According to HSE06+D3, K2Na3SiP3 (space group Pnma) has an enthalpy of formation of -0.54 eV atom⁻¹.